Calculated properties

At the r²SCAN level, GaIn₄PSb₄ (R3m) shows a θ_D^el of 212.5 K.